First-principles data

| Crystal | Symmetry | Method | Lattice parameter a [Å] | Lattice constant b [Å] | Cell length c [Å] | Calculated density [g cm⁻³] | Mean NN distance [Å] |
|---|---|---|---|---|---|---|---|
| SrMg2Ti2O7 | Imm2 | r2SCAN meta-GGA | 3.960 | 16.52 | 4.071 | 4.290 | 1.979 |